Simulation summary

* gas-phase reaction ZnMe2(NMe3) → ZnMe2 + NMe3: a collision-limit estimate on ωB97M(2)//PBE0-D3(BJ) (remark: not checked against measurements; at the collision or kT/h limit) upper-limit estimate of log10(k∞ / s⁻¹) at T = 300 °C 13.1